{"compound": "K2SmMoO4(PO4)", "space_group": "Ibca", "method": "r2SCAN", "Bader partial charge averaged over K sites [e]": 0.89, "Bader partial charge averaged over Sm sites [e]": 2.30, "Bader partial charge averaged over Mo sites [e]": 2.70, "Bader partial charge averaged over P sites [e]": 3.87, "Bader partial charge averaged over O sites [e]": -1.33}